Computed values

At the r2SCAN meta-GGA level, SrCa3Pt (space group Pm-3m) shows a DOS near E$_F$ (about ±0.4 eV) of 0.642 states/eV per atom.